Simulation summary

According to hybrid DFT (HSE06), Sr2BiSbV2O10 (P1) has a calculated density of 4.938 g/cm³, an average nearest-neighbor distance of 1.888 Å, a lattice parameter a of 5.876 Å, a lattice parameter b of 7.083 Å, a length of lattice vector c of 7.233 Å and a mean Bi–neighbor distance (5 nearest neighbors) of 2.282 Å.

At the hybrid DFT (HSE06) level, orthorhombic Sc₄AlInN₆ (Cmmm) shows a calculated density of 5.066 g/cm³, an average nearest-neighbor distance of 2.163 Å, a lattice parameter a of 4.468 Å, a lattice parameter b of 13.34 Å, a length of lattice vector c of 4.462 Å and a mean In–neighbor distance (6 nearest neighbors) of 2.254 Å.

At the DFT (PBEsol) level, tetragonal LaZnGe (I4̄m2) shows a calculated density of 6.872 g/cm³, an average nearest-neighbor distance of 2.707 Å and a mean Ge–neighbor distance (3 nearest neighbors) of 2.467 Å.

According to DFT (r2SCAN), orthorhombic LaNi₃PtGa₆ (Amm2) has a calculated density of 9.011 g/cm³, an average nearest-neighbor distance of 2.517 Å, a lattice parameter a of 3.983 Å, a lattice parameter b of 7.052 Å, a length of lattice vector c of 12.18 Å and a mean Pt–neighbor distance (8 nearest neighbors) of 2.612 Å.